Relaxed structures from a DFT study of an extra O atom in amorphous Ti42C17N41

They can include metastable forms, forms that only their symmetry keeps from distorting, and reference structures, such as a clean host or a free molecule. Many lattices were held, and may come from another functional. Learned potentials proposed many of the starting structures, and made any amorphous part.

A cell of the glass with one added O atom (20 C, 50 N, 1 O and 50 Ti atoms), relaxed in r2SCAN:
121
Lattice="10.8793 0.173 -0.1257 0.1736 10.8803 -0.1732 -0.1271 -0.1739 11.0899" pbc="T T T"
C 9.835 4.654 -0.12
Ti 3.748 5.283 0.116
N 8.445 1.07 0.168
N 5.78 2.091 0.17
N 0.299 0.54 0.252
Ti 3.89 2.402 0.587
Ti 6.355 3.989 0.605
Ti 1.382 6.996 0.573
N 1.87 8.93 0.56
Ti 2.337 10.895 0.74
N 5.714 5.875 0.782
Ti 6.294 7.677 0.81
Ti 9.3 7.668 0.895
N 9.63 9.59 0.884
N 6.625 10.173 0.912
C 9.538 5.252 1.113
Ti 6.995 1.298 1.535
Ti 9.842 0.481 1.565
N 4.015 10.367 1.625
N 3.031 6.497 1.661
C 4.25 3.964 1.827
Ti 3.337 8.501 1.894
N 2.404 1.792 2
N 7.551 3.345 2.022
C 10.419 5.098 2.149
N 7.871 7.292 2.235
N 0.249 7.42 2.204
N 0.816 4.702 2.527
C 8.475 2.554 2.603
Ti 4.733 5.94 2.58
N 5.254 7.977 2.587
Ti 5.723 9.958 2.622
Ti 8.213 5.508 2.712
N 5.521 1.211 2.98
Ti 2.449 3.401 3.039
C 10.668 7.829 3.222
Ti 3.515 0.764 3.394
N 9.455 2.891 3.397
Ti 1.798 6.576 3.39
N 10.279 0.119 3.525
Ti 5.435 3.082 3.451
O 6.366 5.006 3.57
N 2.51 8.456 3.632
N 7.392 10.186 3.73
Ti 7.843 8.227 4.001
Ti 10.587 4.694 4.182
Ti 1.07 9.627 4.225
N 3.788 2.694 4.387
N 4.677 10.138 4.42
Ti 10.718 1.788 4.546
N 8.803 5.961 4.645
C 3.71 6.112 4.574
N 1.239 3.177 4.702
Ti 4.84 8.111 4.705
N 1.924 0.345 4.89
Ti 8.861 10.664 4.885
Ti 5.916 0.6 5.113
N 6.538 2.673 5.186
N 0.998 5.964 5.158
Ti 10.364 7.424 5.24
N 6.598 7.587 5.193
Ti 7.218 4.546 5.296
C 4.493 5.557 5.479
N 9.069 8.932 5.512
Ti 2.422 2.082 5.779
N 9.63 1.237 5.994
N 10.24 3.88 5.995
N 0.963 8.79 5.965
Ti 3.477 10.367 6.002
Ti 2.302 7.283 6.065
C 5.396 5.089 6.3
Ti 4.874 3.035 6.384
N 7.204 0.272 6.474
N 4.287 1.068 6.534
Ti 1.295 4.504 6.541
C 9.024 3.841 6.57
Ti 7.956 6.867 6.575
C 4.175 8.38 6.636
Ti 7.702 2.201 6.829
N 2.957 3.391 7.197
C 8.091 4.677 7.246
Ti 10.513 2.336 7.437
C 9.88 7.203 7.42
Ti 10.664 9.311 7.431
N 2.233 6.154 7.544
C 3.571 8.991 7.665
C 1.622 1.106 7.914
N 7.028 8.195 7.929
Ti 7.5 10.029 7.882
N 5.779 2.627 8.063
Ti 6.258 4.902 8.296
C 6.637 6.982 8.258
Ti 3.556 1.782 8.448
C 0.488 4.311 8.377
C 0.508 0.403 8.46
N 8.615 2.001 8.632
Ti 2.817 4.661 8.763
Ti 0.636 6.539 8.841
Ti 4.607 7.357 8.83
N 1.047 8.539 8.849
Ti 2.322 10.044 8.803
N 9.245 9.73 9.014
Ti 8.871 3.99 9.119
Ti 8.813 7.721 9.112
C 0.117 3.338 9.277
N 4.518 5.483 9.291
N 6.449 10.658 9.317
Ti 6.769 1.924 9.579
Ti 9.619 0.733 9.713
N 7.128 3.945 10.004
Ti 1.269 1.757 10.097
N 3.044 3.134 10.151
N 1.964 5.753 10.245
N 3.044 0.391 10.366
N 10.388 7.254 10.364
C 10.62 3.608 10.507
N 4.799 8.287 10.517
Ti 0.108 9.087 10.594
N 7.727 7.792 10.735
Ti 7.906 9.856 10.74
Ti 4.992 10.179 10.663

A cell of the glass with one added O atom (20 C, 50 N, 1 O and 50 Ti atoms), relaxed in r2SCAN:
121
Lattice="10.8793 0.173 -0.1257 0.1736 10.8803 -0.1732 -0.1271 -0.1739 11.0899" pbc="T T T"
C 9.841 4.572 -0.124
N 0.305 0.473 0.235
N 8.448 1.012 0.167
N 5.76 2.028 0.18
Ti 3.744 5.255 0.159
Ti 3.865 2.353 0.567
Ti 6.338 3.943 0.613
Ti 1.366 6.942 0.58
N 1.878 8.867 0.55
Ti 2.35 10.834 0.724
N 5.688 5.84 0.764
Ti 6.302 7.629 0.823
Ti 9.294 7.609 0.892
N 9.636 9.539 0.876
N 6.643 10.122 0.927
C 9.558 5.194 1.095
Ti 9.841 0.432 1.545
Ti 6.98 1.247 1.524
N 4.063 10.317 1.605
N 3.034 6.453 1.674
C 4.237 3.905 1.832
Ti 3.351 8.442 1.866
N 2.42 1.719 1.991
N 7.576 3.269 1.959
C 10.448 5.046 2.13
N 7.891 7.227 2.241
N 0.221 7.354 2.224
N 0.837 4.651 2.522
C 8.481 2.507 2.584
Ti 4.818 5.866 2.624
N 5.265 7.926 2.608
Ti 5.734 9.908 2.64
Ti 8.229 5.423 2.723
Ti 2.466 3.321 3.036
N 5.621 1.11 3.074
C 10.667 7.799 3.246
Ti 3.493 0.666 3.39
N 9.429 2.891 3.401
Ti 1.821 6.559 3.387
N 10.267 0.134 3.522
Ti 5.452 3.039 3.451
N 6.379 4.914 3.539
N 2.464 8.463 3.561
O 7.56 9.931 3.569
Ti 8.077 8.06 4.028
Ti 10.601 4.685 4.175
Ti 1.043 9.578 4.258
N 3.796 2.598 4.386
Ti 10.674 1.809 4.541
N 4.738 10.056 4.458
N 8.847 5.979 4.648
C 3.746 6.139 4.587
N 1.243 3.127 4.699
Ti 4.977 8.053 4.745
Ti 8.863 10.66 4.802
N 1.975 0.276 4.856
N 1.049 5.914 5.146
Ti 5.743 0.677 5.25
N 6.483 2.661 5.249
N 6.739 7.589 5.22
Ti 7.145 4.519 5.261
Ti 10.437 7.364 5.329
C 4.511 5.562 5.497
N 9.302 9.039 5.489
Ti 2.407 2.018 5.777
N 9.556 1.224 5.97
N 10.236 3.841 5.978
N 1.092 8.754 6.008
Ti 3.464 10.271 6.003
Ti 2.366 7.222 6.082
C 5.387 5.085 6.345
N 7.15 0.184 6.384
Ti 4.842 3.06 6.453
Ti 1.294 4.458 6.54
N 4.266 1.015 6.579
C 9.025 3.79 6.561
Ti 7.986 6.733 6.634
C 4.237 8.324 6.674
Ti 7.75 2.138 6.79
N 2.93 3.348 7.19
C 8.096 4.617 7.249
Ti 10.52 2.293 7.418
C 9.892 7.175 7.409
Ti 10.658 9.311 7.406
N 2.243 6.101 7.56
C 3.612 8.935 7.688
C 1.606 1.045 7.893
N 7.046 8.136 7.928
Ti 7.482 9.985 7.866
N 5.719 2.611 8.104
Ti 6.252 4.861 8.336
C 6.637 6.936 8.287
C 0.486 0.348 8.437
Ti 3.54 1.699 8.449
C 0.474 4.264 8.372
N 8.574 1.925 8.612
Ti 2.813 4.612 8.779
Ti 0.638 6.508 8.839
N 1.042 8.5 8.843
Ti 2.316 9.99 8.782
Ti 4.609 7.304 8.855
N 9.237 9.691 9
Ti 8.869 3.914 9.117
Ti 8.818 7.688 9.111
C 0.107 3.279 9.258
N 4.511 5.43 9.311
N 6.448 10.605 9.306
Ti 6.738 1.881 9.576
Ti 9.606 0.688 9.705
N 7.123 3.881 10.017
Ti 1.251 1.691 10.079
N 3.011 3.075 10.145
N 3.044 0.338 10.345
N 1.962 5.708 10.254
N 10.391 7.205 10.357
C 10.614 3.513 10.496
N 4.792 8.236 10.547
Ti 0.119 9.037 10.588
N 7.726 7.741 10.73
Ti 7.904 9.807 10.734
Ti 4.984 10.123 10.699

A cell of the glass with one added O atom (20 C, 50 N, 1 O and 50 Ti atoms), relaxed in r2SCAN:
121
Lattice="10.9506 0.1776 0.0427 0.1774 10.6365 -0.1664 0.0452 -0.1648 11.0493" pbc="T T T"
Ti 6.33 2.08 0.292
N 10.537 0.589 0.503
N 2.396 0.949 0.46
N 10.736 3.147 0.483
N 6.761 6.152 0.638
N 0.485 8.381 0.695
N 8.592 8.976 0.682
Ti 4.218 10.098 0.694
N 4.262 4.121 0.883
Ti 7.953 4.509 0.98
N 5.846 8.831 1.092
Ti 9.131 2.015 1.226
N 1.186 5.85 1.21
Ti 3.718 2.264 1.293
Ti 0.906 1.791 1.532
N 4.005 6.766 1.587
Ti 10.056 9.844 1.574
N 5.236 0.948 1.696
Ti 10.681 4.701 1.711
N 7.143 2.805 1.885
Ti 2.843 4.989 1.911
Ti 7.668 7.484 1.894
Ti 5.491 5.502 2.048
Ti 7.171 10.3 2.003
N 9.223 6.255 2.144
Ti 11.063 7.31 2.385
N 3.547 9.818 2.464
N 8.797 0.625 2.674
C 2.418 2.984 2.692
N 9.226 3.606 2.704
C 6.725 3.821 2.731
Ti 4.7 8.196 2.828
C 1.261 3.765 2.899
N 6.535 6.584 3.304
Ti 1.807 9.271 3.3
N 0.558 0.989 3.397
N 7.569 8.993 3.359
N 10.648 9.032 3.371
C 3.304 2.248 3.515
Ti 4.438 0.647 3.59
N 3.993 4.99 3.559
Ti 8.168 5.159 3.594
C 0.664 4.784 3.747
Ti 7.83 2.04 3.759
C 1.785 7.261 3.798
Ti 10.523 3.144 4.105
C 3.108 7.768 4.101
C 6.602 9.612 4.128
Ti 5.098 3.424 4.172
C 0.946 6.163 4.192
C 6.533 0.396 4.271
Ti 10.079 0.146 4.438
C 5.973 1.614 4.664
N 5.548 8.859 4.661
Ti 1.902 1.185 4.938
Ti 3.252 5.972 4.977
N 9.242 1.887 5.127
N 1.478 9.927 5.127
Ti 6.456 6.965 5.267
Ti 0.3 8.079 5.299
C 9.037 4.678 5.571
C 7.711 5.237 5.57
N 3.692 0.462 5.658
Ti 3.735 9.201 5.714
C 0.834 2.714 5.783
Ti 11.042 5.19 5.917
N 4.987 3.764 6.027
N 4.792 6.417 6.065
N 10.109 9.774 6.164
Ti 4.855 1.854 6.615
N 2.158 5.211 6.729
N 0.766 1.66 6.769
N 10.45 7.05 6.768
N 7.393 7.854 6.849
Ti 9.772 2.715 6.89
N 1.915 8.353 6.998
Ti 6.787 4.012 7.068
Ti 0.858 10.205 7.096
Ti 8.668 6.187 7.165
N 6.454 0.864 7.428
Ti 4.009 4.721 7.37
Ti 9.309 8.721 7.546
N 4.64 8.933 7.466
C 6.825 2.095 7.564
Ti 1.588 3.33 7.618
Ti 6.524 9.649 7.72
N 10.802 4.395 7.755
Ti 1.335 6.67 7.805
Ti 5.357 7.048 7.869
N 3.522 2.858 7.984
N 8.318 4.474 8.343
N 5.632 5.034 8.445
N 9.53 1.573 8.531
Ti 3.109 8.735 8.563
N 8.113 9.654 8.838
N 2.053 10.474 8.776
C 3.473 6.636 8.921
N 10.721 9.231 9.016
N 8.897 6.761 9.239
Ti 8.239 2.792 9.376
Ti 10.085 5.082 9.38
Ti 2.628 1.543 9.506
O 1.378 2.772 9.461
N 6.245 7.497 9.525
N 0.543 6.328 9.609
Ti 7.172 5.705 9.683
C 5.592 10.176 9.7
Ti 9.372 0.199 9.757
C 4.938 0.725 9.891
Ti 4.811 3.947 10.003
N 3.496 5.734 9.952
C 4.563 1.953 10.23
Ti 10.164 7.905 10.236
Ti 7.088 8.899 10.4
N 6.75 3.67 10.501
Ti 1.452 9.882 10.63
N 3.101 8.599 10.665
N 7.988 1.132 10.796
C 9.756 3.656 10.921
Ti 1.915 6.862 10.877
Ti 4.703 7.324 10.869

A cell of the glass with one added O atom (20 C, 50 N, 1 O and 50 Ti atoms), relaxed in r2SCAN:
121
Lattice="10.9506 0.1776 0.0427 0.1774 10.6365 -0.1664 0.0452 -0.1648 11.0493" pbc="T T T"
Ti 6.268 1.936 0.205
N 10.768 3.172 0.344
N 10.563 0.584 0.446
Ti 4.336 10.451 0.404
N 2.42 1.03 0.555
N 0.51 8.385 0.599
N 6.82 6.158 0.652
N 8.64 8.997 0.672
Ti 7.901 4.451 0.925
N 4.169 4.296 0.959
N 1.196 5.829 1.06
N 5.852 8.923 1.081
Ti 9.131 1.978 1.168
Ti 3.736 2.432 1.384
Ti 0.93 1.889 1.527
Ti 10.143 9.867 1.548
Ti 10.692 4.729 1.616
N 4.09 6.874 1.639
N 5.276 1.013 1.724
N 7.157 2.723 1.823
Ti 7.784 7.427 1.872
Ti 2.819 5.247 2.045
Ti 7.202 10.278 2.028
Ti 5.538 5.48 2.143
N 9.342 6.293 2.083
N 3.516 9.88 2.248
Ti 0.251 7.16 2.272
N 8.814 0.614 2.633
N 9.248 3.543 2.655
C 6.696 3.708 2.663
Ti 4.641 8.391 2.67
C 2.44 3.124 2.792
C 1.237 3.823 2.864
N 0.541 1.075 3.3
N 6.804 6.469 3.333
N 7.675 8.959 3.331
N 10.999 9.1 3.339
Ti 4.369 0.695 3.516
C 1.996 6.822 3.478
Ti 2.033 9.776 3.521
C 3.332 2.378 3.587
C 0.49 4.828 3.602
Ti 8.294 5.092 3.559
Ti 7.801 1.982 3.733
N 4.228 5.037 3.671
Ti 10.585 3.024 4.064
C 2.704 7.888 4.145
C 6.654 9.479 4.095
C 0.908 6.12 4.168
C 6.483 0.283 4.258
Ti 5.178 3.423 4.354
Ti 10.097 0.111 4.539
N 5.641 8.628 4.546
C 5.924 1.478 4.729
N 3.604 10.476 4.878
Ti 3.164 5.926 4.956
N 9.235 1.905 5.107
Ti 6.376 6.815 5.232
Ti 2.084 1.344 5.304
Ti 0.474 8.063 5.289
N 1.066 10.46 5.331
C 9.071 4.782 5.447
O 0.953 2.968 5.498
C 7.641 4.724 5.616
Ti 3.878 8.715 5.627
Ti 11.032 5.25 5.833
N 9.986 9.514 5.98
N 4.65 6.567 6.1
N 4.754 3.611 6.268
Ti 4.872 1.637 6.634
N 2.082 5.208 6.586
N 10.489 6.964 6.746
Ti 9.146 3.095 6.774
N 7.335 7.709 6.799
N 1.986 8.342 6.918
N 2.784 1.64 7.053
Ti 8.572 6.085 7.102
Ti 6.494 3.953 7.212
N 6.63 0.782 7.344
Ti 1.646 3.388 7.313
Ti 0.8 10.074 7.3
Ti 9.319 8.578 7.445
C 6.867 2.035 7.545
N 4.709 9.02 7.48
Ti 3.837 4.953 7.555
N 10.796 4.139 7.67
Ti 6.598 9.619 7.738
Ti 1.36 6.693 7.802
Ti 5.409 7.116 7.882
C 10.449 1.215 7.956
N 8.236 4.463 8.287
N 9.546 1.874 8.516
Ti 3.132 8.828 8.502
N 5.543 5.121 8.56
N 2.977 3.637 8.781
N 8.238 9.607 8.802
C 3.361 6.689 8.886
N 10.759 9.091 8.866
N 2.032 10.499 8.861
Ti 2.879 1.574 9.065
Ti 10.049 5.034 9.235
N 8.875 6.72 9.153
C 4.747 0.864 9.517
Ti 8.146 2.821 9.476
N 0.499 6.279 9.548
N 6.264 7.621 9.553
Ti 9.462 0.159 9.652
Ti 7.13 5.729 9.687
C 5.726 10.432 9.675
Ti 4.553 4.037 10.102
N 3.569 5.996 10.078
Ti 10.102 7.906 10.162
C 4.449 1.932 10.392
Ti 7.074 9.124 10.414
N 6.656 3.653 10.511
N 3.176 8.694 10.612
N 8.032 1.114 10.703
Ti 1.609 10.002 10.674
Ti 1.865 6.899 10.779
C 9.721 3.655 10.861
Ti 4.73 7.475 10.908

A cell of the glass after its guest was taken out (20 C, 50 N and 50 Ti atoms), relaxed in r2SCAN:
120
Lattice="10.9506 0.1776 0.0427 0.1774 10.6365 -0.1664 0.0452 -0.1648 11.0493" pbc="T T T"
Ti 6.254 1.926 0.182
N 10.785 3.177 0.397
Ti 4.325 10.415 0.429
N 10.559 0.595 0.461
N 6.834 6.148 0.643
N 0.499 8.395 0.576
N 2.398 0.966 0.68
N 8.63 8.992 0.661
N 4.156 4.277 0.941
Ti 7.908 4.442 0.918
N 1.164 5.843 1.082
N 5.869 8.905 1.068
Ti 9.13 1.979 1.158
Ti 3.729 2.414 1.383
Ti 10.122 9.863 1.528
Ti 0.929 1.896 1.609
N 4.101 6.859 1.627
N 5.279 1.005 1.708
Ti 10.691 4.729 1.676
N 7.16 2.71 1.811
Ti 7.781 7.43 1.864
Ti 2.805 5.22 2.03
Ti 7.215 10.278 2.014
Ti 5.519 5.456 2.102
N 9.341 6.308 2.139
Ti 0.234 7.189 2.263
N 3.592 9.805 2.26
N 8.84 0.624 2.642
C 6.692 3.695 2.65
N 9.229 3.563 2.676
Ti 4.749 8.333 2.67
C 2.451 3.122 2.808
C 1.258 3.836 2.907
N 6.736 6.492 3.315
N 7.67 8.952 3.314
N 11.021 9.143 3.301
Ti 4.407 0.678 3.5
N 0.578 1.212 3.491
C 2.002 6.814 3.463
Ti 2.106 9.611 3.48
C 3.327 2.341 3.589
N 4.222 5.015 3.639
Ti 8.2 5.107 3.563
Ti 7.797 1.982 3.737
C 0.543 4.785 3.75
Ti 10.496 3.147 4.075
C 6.671 9.483 4.101
C 0.888 6.158 4.161
C 2.765 7.833 4.154
C 6.506 0.287 4.256
Ti 5.171 3.415 4.33
Ti 10.149 0.196 4.504
N 5.675 8.644 4.596
C 5.928 1.476 4.728
N 3.608 10.444 4.843
Ti 3.169 5.901 4.926
N 9.227 1.935 5.123
Ti 2.079 1.184 5.221
Ti 6.369 6.802 5.241
Ti 0.441 8.153 5.308
N 1.102 10.302 5.325
C 9.062 4.813 5.437
C 7.622 4.811 5.612
Ti 3.91 8.664 5.647
Ti 10.986 5.356 5.877
N 9.935 9.594 5.952
N 4.634 6.559 6.101
N 4.776 3.624 6.234
N 2.066 5.138 6.507
Ti 4.876 1.658 6.614
N 10.438 7.039 6.75
Ti 9.22 3.114 6.773
N 7.333 7.727 6.811
N 1.988 8.339 6.935
N 2.71 1.685 6.955
Ti 8.545 6.11 7.114
Ti 6.497 3.956 7.212
Ti 1.658 3.402 7.316
Ti 0.825 10.105 7.338
N 6.597 0.78 7.353
Ti 9.31 8.64 7.405
Ti 3.832 4.965 7.519
N 4.704 9.008 7.489
C 6.84 2.03 7.567
N 10.82 4.171 7.638
Ti 6.59 9.612 7.748
Ti 1.367 6.7 7.806
Ti 5.405 7.096 7.894
C 10.495 1.26 7.966
N 8.241 4.458 8.285
N 9.574 1.904 8.529
Ti 3.129 8.817 8.512
N 5.538 5.098 8.552
N 2.953 3.638 8.76
N 10.76 9.126 8.835
N 8.24 9.616 8.807
C 3.341 6.656 8.871
N 2.067 10.509 8.886
Ti 2.893 1.572 8.965
Ti 10.05 5.023 9.228
N 8.865 6.699 9.174
C 4.736 0.856 9.516
Ti 8.142 2.809 9.462
N 0.488 6.293 9.539
Ti 9.474 0.185 9.65
N 6.262 7.614 9.552
Ti 7.129 5.708 9.687
C 5.72 10.432 9.681
Ti 4.532 4.016 10.077
N 3.556 5.979 10.069
Ti 10.095 7.921 10.125
C 4.404 1.913 10.388
Ti 7.072 9.118 10.409
N 6.652 3.644 10.508
N 3.176 8.675 10.618
N 8.034 1.116 10.688
Ti 1.606 9.999 10.701
Ti 1.857 6.896 10.777
C 9.75 3.666 10.893
Ti 4.73 7.456 10.902

A cell of the glass after its guest was taken out (20 C, 50 N and 50 Ti atoms), relaxed in r2SCAN:
120
Lattice="10.9506 0.1776 0.0427 0.1774 10.6365 -0.1664 0.0452 -0.1648 11.0493" pbc="T T T"
Ti 6.31 1.951 0.256
N 2.385 1.03 0.448
N 10.788 3.167 0.355
Ti 4.366 10.407 0.377
N 10.544 0.57 0.451
N 6.763 6.141 0.645
N 0.516 8.386 0.644
N 8.607 8.974 0.68
Ti 7.922 4.466 0.94
N 4.164 4.242 0.969
N 1.172 5.812 1.095
N 5.835 8.893 1.08
Ti 9.147 1.982 1.164
Ti 3.734 2.374 1.374
Ti 0.926 1.848 1.512
N 4.054 6.843 1.636
Ti 10.083 9.854 1.561
Ti 10.676 4.708 1.657
N 5.287 0.984 1.765
N 7.145 2.759 1.846
Ti 7.73 7.427 1.874
Ti 7.197 10.255 2.014
Ti 2.793 5.209 2.084
Ti 5.493 5.493 2.111
N 9.265 6.254 2.108
Ti 0.218 7.133 2.307
N 3.512 9.884 2.344
N 8.824 0.624 2.628
C 2.412 3.048 2.746
N 9.237 3.565 2.656
C 6.708 3.751 2.7
Ti 4.643 8.371 2.703
C 1.227 3.779 2.889
N 6.678 6.509 3.318
N 7.644 8.946 3.346
N 10.839 9.077 3.322
Ti 1.838 9.529 3.301
N 0.617 1.018 3.359
Ti 4.431 0.654 3.543
C 3.355 2.335 3.545
C 1.995 6.985 3.492
C 0.573 4.84 3.634
Ti 8.212 5.117 3.564
Ti 7.84 1.995 3.72
N 4.109 5.006 3.679
Ti 10.528 3.132 4.101
C 6.649 9.54 4.094
C 6.555 0.328 4.232
C 0.966 6.157 4.185
C 2.804 7.947 4.239
Ti 5.131 3.415 4.327
Ti 10.142 0.12 4.543
N 5.571 8.775 4.57
C 6.008 1.536 4.683
Ti 1.931 1.339 4.914
Ti 3.178 5.993 4.986
N 9.243 1.873 5.114
N 1.293 10.235 5.231
Ti 6.433 6.868 5.256
Ti 0.518 8.078 5.359
C 9.078 4.74 5.451
N 3.684 0.365 5.627
N 0.889 2.823 5.635
C 7.648 4.989 5.586
Ti 3.846 9.061 5.686
Ti 11.044 5.25 5.819
N 4.779 6.404 6.088
N 10.094 9.613 6.067
N 4.822 3.481 6.261
Ti 5.051 1.502 6.522
N 2.124 5.152 6.632
Ti 9.474 2.904 6.831
N 10.516 7.006 6.755
N 7.414 7.758 6.816
N 1.972 8.288 6.974
Ti 8.637 6.094 7.107
Ti 6.619 3.932 7.158
N 6.76 0.749 7.33
Ti 0.9 10.142 7.254
Ti 1.463 3.314 7.374
C 7.04 2.007 7.519
Ti 3.88 4.716 7.499
Ti 9.368 8.616 7.474
N 4.721 8.944 7.472
Ti 6.637 9.575 7.729
N 10.798 4.332 7.758
Ti 1.38 6.617 7.807
Ti 5.361 7.023 7.885
C 10.637 1.368 7.992
N 8.264 4.468 8.294
N 5.552 5.016 8.528
Ti 3.153 8.75 8.535
N 3.04 3.312 8.636
N 9.688 1.91 8.666
N 8.264 9.6 8.83
N 2.131 10.443 8.802
C 3.43 6.619 8.913
N 10.807 9.177 8.959
N 8.883 6.734 9.218
Ti 10.032 5.111 9.353
C 4.691 0.776 9.504
Ti 2.774 1.523 9.479
Ti 8.176 2.818 9.451
N 6.263 7.569 9.525
N 0.516 6.32 9.581
C 5.685 10.348 9.637
Ti 9.492 0.189 9.683
Ti 7.127 5.707 9.68
Ti 4.647 3.956 10.119
N 3.549 5.876 10.069
Ti 10.118 7.945 10.202
C 4.521 1.86 10.43
Ti 7.056 9.068 10.401
N 6.664 3.635 10.522
N 3.155 8.633 10.637
Ti 1.544 9.895 10.63
N 8.033 1.117 10.694
Ti 1.895 6.87 10.82
C 9.735 3.665 10.895
Ti 4.738 7.413 10.9

A cell of the glass after its guest was taken out (20 C, 50 N and 50 Ti atoms), relaxed in r2SCAN:
120
Lattice="10.9506 0.1776 0.0427 0.1774 10.6365 -0.1664 0.0452 -0.1648 11.0493" pbc="T T T"
Ti 6.294 1.932 0.2
N 10.778 3.165 0.369
Ti 4.313 10.436 0.419
N 10.569 0.588 0.501
N 2.415 1.043 0.515
N 0.501 8.383 0.641
N 6.827 6.115 0.662
N 8.638 8.984 0.692
Ti 7.888 4.406 0.932
N 4.177 4.272 0.951
N 1.17 5.817 1.086
N 5.824 8.892 1.113
Ti 9.139 1.968 1.182
Ti 3.737 2.415 1.39
Ti 0.932 1.856 1.525
N 4.03 6.86 1.607
Ti 10.129 9.869 1.594
N 5.25 0.991 1.741
Ti 10.677 4.696 1.671
N 7.121 2.714 1.832
Ti 7.769 7.403 1.91
Ti 2.801 5.218 2.051
Ti 5.521 5.481 2.133
Ti 7.173 10.253 2.05
N 9.336 6.285 2.151
N 3.447 9.863 2.247
Ti 0.234 7.156 2.283
N 8.783 0.599 2.635
N 9.21 3.533 2.643
C 6.684 3.711 2.684
Ti 4.571 8.367 2.651
C 2.428 3.089 2.801
C 1.225 3.783 2.88
N 0.583 0.998 3.325
N 6.758 6.475 3.314
N 7.657 8.953 3.368
N 10.948 9.066 3.39
Ti 4.341 0.667 3.548
C 1.929 6.788 3.518
Ti 1.976 9.829 3.543
C 3.334 2.381 3.618
Ti 8.285 5.073 3.59
Ti 7.765 1.95 3.74
C 0.474 4.738 3.673
N 4.203 5.044 3.659
Ti 10.545 2.906 4.049
C 6.618 9.473 4.11
C 0.844 6.054 4.192
C 2.617 7.869 4.186
C 6.45 0.277 4.281
Ti 5.138 3.419 4.332
N 5.581 8.637 4.521
Ti 10.204 10.671 4.455
C 5.889 1.474 4.755
N 3.482 10.445 4.848
Ti 3.148 5.917 4.969
N 9.19 1.81 5.096
Ti 6.38 6.795 5.236
Ti 0.419 7.992 5.291
Ti 2.029 1.393 5.366
N 0.978 10.489 5.441
C 8.95 4.632 5.58
C 7.581 5.061 5.579
Ti 3.854 8.699 5.606
C 0.628 2.873 5.729
Ti 10.982 5.181 5.864
N 4.62 6.58 6.104
N 9.943 9.497 6.052
N 4.822 3.664 6.243
N 2.109 5.23 6.617
Ti 4.876 1.716 6.674
N 10.453 6.942 6.787
N 7.297 7.741 6.846
Ti 9.779 2.796 6.868
N 1.862 8.394 6.981
N 2.818 1.645 7.08
Ti 8.571 6.095 7.137
Ti 6.646 3.951 7.164
Ti 0.713 10.041 7.298
N 6.571 0.787 7.386
Ti 1.693 3.435 7.361
Ti 3.934 4.94 7.535
Ti 9.25 8.564 7.516
N 4.664 9.013 7.469
C 6.816 2.024 7.606
Ti 1.304 6.66 7.808
Ti 6.556 9.616 7.774
N 10.929 4.205 7.902
Ti 5.4 7.137 7.872
N 8.315 4.433 8.316
N 9.68 1.508 8.38
N 5.615 5.089 8.525
Ti 3.092 8.833 8.507
N 3.118 3.61 8.777
N 8.172 9.588 8.836
C 3.405 6.715 8.895
N 10.692 9.145 8.932
N 1.751 -0.096 8.984
Ti 2.904 1.562 9.095
N 8.864 6.738 9.204
Ti 10.04 5.069 9.349
Ti 8.254 2.738 9.364
C 4.728 0.803 9.561
N 0.497 6.329 9.586
N 6.243 7.567 9.578
Ti 9.422 0.169 9.68
Ti 7.139 5.699 9.706
C 5.711 10.376 9.723
Ti 4.608 4.006 10.09
N 3.572 5.988 10.063
Ti 10.089 7.922 10.22
C 4.486 1.915 10.402
Ti 7.057 9.065 10.436
N 6.754 3.597 10.457
N 3.126 8.706 10.596
N 8.074 1.126 10.693
Ti 1.564 10.016 10.652
Ti 1.868 6.901 10.812
C 9.735 3.634 10.871
Ti 4.692 7.484 10.881
